{"compound": "Ba3PdCu", "space_group": "P21/m", "method": "r2SCAN", "imaginary part of the dielectric constant due to interband transitions at 0.5 eV": 53, "imaginary part of the dielectric constant due to interband transitions at 0.75 eV": 37, "imaginary part of the dielectric constant due to interband transitions at 1 eV": 28, "imaginary part of the dielectric constant due to interband transitions at 1.25 eV": 22, "imaginary part of the dielectric constant due to interband transitions at 1.5 eV": 17, "imaginary part of the dielectric constant due to interband transitions at 2 eV": 10}
{"compound": "Cr3FeAl2", "space_group": "P4mm", "method": "r2SCAN", "imaginary part of the dielectric constant due to interband transitions at 0.5 eV": 37, "imaginary part of the dielectric constant due to interband transitions at 0.75 eV": 41, "imaginary part of the dielectric constant due to interband transitions at 1 eV": 27, "imaginary part of the dielectric constant due to interband transitions at 1.25 eV": 28, "imaginary part of the dielectric constant due to interband transitions at 1.5 eV": 25, "imaginary part of the dielectric constant due to interband transitions at 2 eV": 25}
{"compound": "Bi2GaIn5", "space_group": "No. 55", "method": "r2SCAN+rVV10", "imaginary part of the dielectric constant due to interband transitions at 0.5 eV": 208, "imaginary part of the dielectric constant due to interband transitions at 0.75 eV": 113, "imaginary part of the dielectric constant due to interband transitions at 1 eV": 82, "imaginary part of the dielectric constant due to interband transitions at 1.25 eV": 68, "imaginary part of the dielectric constant due to interband transitions at 1.5 eV": 51, "imaginary part of the dielectric constant due to interband transitions at 2 eV": 27}
{"compound": "Sc5ZrAu4", "space_group": "P4/mmm", "method": "r2SCAN", "imaginary part of the dielectric constant due to interband transitions at 3 eV": 7.9, "imaginary part of the dielectric constant due to interband transitions at 5 eV": 6.5}
{"compound": "B2 RhYb", "method": "r2SCAN", "imaginary part of the dielectric constant due to interband transitions at 3 eV": 7.5, "imaginary part of the dielectric constant due to interband transitions at 5 eV": 9.6}
{"compound": "IrMg3Y4", "space_group": "No. 123", "method": "r2SCAN", "imaginary part of the dielectric constant due to interband transitions at 0.5 eV": 70, "imaginary part of the dielectric constant due to interband transitions at 0.75 eV": 31, "imaginary part of the dielectric constant due to interband transitions at 1 eV": 24, "imaginary part of the dielectric constant due to interband transitions at 1.25 eV": 19, "imaginary part of the dielectric constant due to interband transitions at 1.5 eV": 18, "imaginary part of the dielectric constant due to interband transitions at 2 eV": 14}
{"compound": "InPt6Ba2Si", "space_group": "No. 12", "method": "r2SCAN", "imaginary part of the dielectric constant due to interband transitions at 0.5 eV": 45, "imaginary part of the dielectric constant due to interband transitions at 0.75 eV": 31, "imaginary part of the dielectric constant due to interband transitions at 1 eV": 22, "imaginary part of the dielectric constant due to interband transitions at 1.25 eV": 21, "imaginary part of the dielectric constant due to interband transitions at 1.5 eV": 18, "imaginary part of the dielectric constant due to interband transitions at 2 eV": 20}
{"compound": "Zn8Au3Ag", "space_group": "No. 69", "method": "r2SCAN", "imaginary part of the dielectric constant due to interband transitions at 0.5 eV": 59, "imaginary part of the dielectric constant due to interband transitions at 0.75 eV": 36, "imaginary part of the dielectric constant due to interband transitions at 1 eV": 27, "imaginary part of the dielectric constant due to interband transitions at 1.25 eV": 22, "imaginary part of the dielectric constant due to interband transitions at 1.5 eV": 16, "imaginary part of the dielectric constant due to interband transitions at 2 eV": 13}
{"compound": "Cu5Pt", "space_group": "No. 8", "method": "r2SCAN", "imaginary part of the dielectric constant due to interband transitions at 0.5 eV": 58, "imaginary part of the dielectric constant due to interband transitions at 0.75 eV": 28, "imaginary part of the dielectric constant due to interband transitions at 1 eV": 22, "imaginary part of the dielectric constant due to interband transitions at 1.25 eV": 24, "imaginary part of the dielectric constant due to interband transitions at 1.5 eV": 21, "imaginary part of the dielectric constant due to interband transitions at 2 eV": 19}
{"compound": "GaCu2La", "space_group": "No. 166", "method": "r2SCAN", "imaginary part of the dielectric constant due to interband transitions at 0.5 eV": 61, "imaginary part of the dielectric constant due to interband transitions at 0.75 eV": 44, "imaginary part of the dielectric constant due to interband transitions at 1 eV": 31, "imaginary part of the dielectric constant due to interband transitions at 1.25 eV": 22, "imaginary part of the dielectric constant due to interband transitions at 1.5 eV": 21, "imaginary part of the dielectric constant due to interband transitions at 2 eV": 12}
{"compound": "antiperovskite SnSc3C", "method": "r2SCAN", "imaginary part of the dielectric constant due to interband transitions at 3 eV": 14, "imaginary part of the dielectric constant due to interband transitions at 5 eV": 8.0}
{"compound": "Ag8Pd4Ba", "space_group": "No. 139", "method": "r2SCAN", "imaginary part of the dielectric constant due to interband transitions at 3 eV": 8.3, "imaginary part of the dielectric constant due to interband transitions at 5 eV": 4.0}
{"compound": "RuLaGeO", "space_group": "No. 129", "method": "r2SCAN+rVV10", "imaginary part of the dielectric constant due to interband transitions at 3 eV": 6.8, "imaginary part of the dielectric constant due to interband transitions at 5 eV": 6.1}
{"compound": "Ag2PdLa3", "space_group": "No. 65", "method": "r2SCAN", "imaginary part of the dielectric constant due to interband transitions at 0.5 eV": 64, "imaginary part of the dielectric constant due to interband transitions at 0.75 eV": 35, "imaginary part of the dielectric constant due to interband transitions at 1 eV": 22, "imaginary part of the dielectric constant due to interband transitions at 1.25 eV": 17, "imaginary part of the dielectric constant due to interband transitions at 1.5 eV": 13, "imaginary part of the dielectric constant due to interband transitions at 2 eV": 12}
{"compound": "Sn3PdSc3", "space_group": "No. 12", "method": "r2SCAN", "imaginary part of the dielectric constant due to interband transitions at 3 eV": 12, "imaginary part of the dielectric constant due to interband transitions at 5 eV": 10}
{"compound": "CuZr6Sb2", "space_group": "No. 189", "method": "r2SCAN", "imaginary part of the dielectric constant due to interband transitions at 0.5 eV": 37, "imaginary part of the dielectric constant due to interband transitions at 0.75 eV": 30, "imaginary part of the dielectric constant due to interband transitions at 1 eV": 31, "imaginary part of the dielectric constant due to interband transitions at 1.25 eV": 30, "imaginary part of the dielectric constant due to interband transitions at 1.5 eV": 26, "imaginary part of the dielectric constant due to interband transitions at 2 eV": 21}
{"compound": "PdInSn", "space_group": "F-43m", "method": "r2SCAN", "imaginary part of the dielectric constant due to interband transitions at 3 eV": 7.5, "imaginary part of the dielectric constant due to interband transitions at 5 eV": 4.9}
{"compound": "Ta3Ca2Na2O10", "space_group": "No. 139", "method": "r2SCAN", "imaginary part of the dielectric constant due to interband transitions at 3 eV": 0.09, "imaginary part of the dielectric constant due to interband transitions at 5 eV": 0.91}
{"compound": "Pt3TaLa2Si4", "space_group": "No. 115", "method": "r2SCAN", "imaginary part of the dielectric constant due to interband transitions at 0.5 eV": 21, "imaginary part of the dielectric constant due to interband transitions at 0.75 eV": 27, "imaginary part of the dielectric constant due to interband transitions at 1 eV": 32, "imaginary part of the dielectric constant due to interband transitions at 1.25 eV": 20, "imaginary part of the dielectric constant due to interband transitions at 1.5 eV": 27, "imaginary part of the dielectric constant due to interband transitions at 2 eV": 20}
{"compound": "Ca2Rh2Ge", "space_group": "Fdd2", "method": "r2SCAN", "imaginary part of the dielectric constant due to interband transitions at 0.5 eV": 47, "imaginary part of the dielectric constant due to interband transitions at 0.75 eV": 38, "imaginary part of the dielectric constant due to interband transitions at 1 eV": 26, "imaginary part of the dielectric constant due to interband transitions at 1.25 eV": 21, "imaginary part of the dielectric constant due to interband transitions at 1.5 eV": 19, "imaginary part of the dielectric constant due to interband transitions at 2 eV": 14}
{"compound": "Ni3Sc2P4", "space_group": "No. 115", "method": "r2SCAN", "imaginary part of the dielectric constant due to interband transitions at 3 eV": 12, "imaginary part of the dielectric constant due to interband transitions at 5 eV": 8.3}
{"compound": "SnAgMg6", "space_group": "No. 123", "method": "r2SCAN", "imaginary part of the dielectric constant due to interband transitions at 3 eV": 8.9, "imaginary part of the dielectric constant due to interband transitions at 5 eV": 1.6}
{"compound": "Hf2Se3", "space_group": "No. 11", "method": "r2SCAN", "imaginary part of the dielectric constant due to interband transitions at 3 eV": 6.5, "imaginary part of the dielectric constant due to interband transitions at 5 eV": 6.6}
{"compound": "IrDyGe", "space_group": "No. 62", "method": "r2SCAN", "imaginary part of the dielectric constant due to interband transitions at 3 eV": 14, "imaginary part of the dielectric constant due to interband transitions at 5 eV": 9.4}
{"compound": "MgCuAgAu", "space_group": "F-43m", "method": "r2SCAN", "imaginary part of the dielectric constant due to interband transitions at 3 eV": 10, "imaginary part of the dielectric constant due to interband transitions at 5 eV": 3.6}
{"compound": "PtNiTaTi", "space_group": "No. 99", "method": "r2SCAN", "imaginary part of the dielectric constant due to interband transitions at 0.5 eV": 51, "imaginary part of the dielectric constant due to interband transitions at 0.75 eV": 58, "imaginary part of the dielectric constant due to interband transitions at 1 eV": 44, "imaginary part of the dielectric constant due to interband transitions at 1.25 eV": 27, "imaginary part of the dielectric constant due to interband transitions at 1.5 eV": 25, "imaginary part of the dielectric constant due to interband transitions at 2 eV": 25}
{"compound": "La8P3NSe4", "space_group": "No. 166", "method": "r2SCAN+rVV10", "imaginary part of the dielectric constant due to interband transitions at 0.5 eV": 26, "imaginary part of the dielectric constant due to interband transitions at 0.75 eV": 10, "imaginary part of the dielectric constant due to interband transitions at 1 eV": 7.2, "imaginary part of the dielectric constant due to interband transitions at 1.25 eV": 3.1, "imaginary part of the dielectric constant due to interband transitions at 1.5 eV": 1.8, "imaginary part of the dielectric constant due to interband transitions at 2 eV": 0.85}
{"compound": "Pd2YCa", "space_group": "No. 123", "method": "r2SCAN", "imaginary part of the dielectric constant due to interband transitions at 3 eV": 5.4, "imaginary part of the dielectric constant due to interband transitions at 5 eV": 7.1}
{"compound": "Ga9Ru2Ca3", "space_group": "No. 71", "method": "r2SCAN", "imaginary part of the dielectric constant due to interband transitions at 3 eV": 15, "imaginary part of the dielectric constant due to interband transitions at 5 eV": 9.7}
{"compound": "TaK2Te3O12", "space_group": "No. 166", "method": "r2SCAN", "imaginary part of the dielectric constant due to interband transitions at 0.5 eV": 0.00, "imaginary part of the dielectric constant due to interband transitions at 0.75 eV": 0.36, "imaginary part of the dielectric constant due to interband transitions at 1 eV": 1.8, "imaginary part of the dielectric constant due to interband transitions at 1.25 eV": 3.1, "imaginary part of the dielectric constant due to interband transitions at 1.5 eV": 1.7, "imaginary part of the dielectric constant due to interband transitions at 2 eV": 0.60}
{"compound": "Ba2SrIn2Bi4", "space_group": "C2/m", "method": "r2SCAN+rVV10", "imaginary part of the dielectric constant due to interband transitions at 3 eV": 18, "imaginary part of the dielectric constant due to interband transitions at 5 eV": 5.7}
{"compound": "Pd8Si2S", "space_group": "No. 12", "method": "r2SCAN", "imaginary part of the dielectric constant due to interband transitions at 3 eV": 11, "imaginary part of the dielectric constant due to interband transitions at 5 eV": 5.9}